First-principles data

DFT (LDA) run on Zr3TiTe8 (C2/m) finished: density of states within about 0.4 eV of the Fermi level = 0.381 states/eV per atom
rev-vdW-DF2 run on trigonal SnW2NbS8 (#156) finished: density of states within about 0.4 eV of the Fermi level = 0.240 states/eV per atom
r2SCAN+SOC run on monoclinic Cu6Pd6La (#12) finished: density of states within about 0.4 eV of the Fermi level = 0.311 states/eV per atom
rev-vdW-DF2 run on WZrSe3Te (P-3m1) finished: density of states within about 0.4 eV of the Fermi level = 0.260 states/eV per atom